DFT results

GGA-PBEsol run on Sr2Fe2BiAsN (Cm, no. 8), 1 + 1 superlattice (remark: not the ground state; doubtful) finished: mean nearest-neighbour (NN) distance of arsenic for a coordination number of 3 = 2.371 angstrom, mean nearest-neighbour (NN) distance of bismuth for a coordination number of 3 = 2.597 angstrom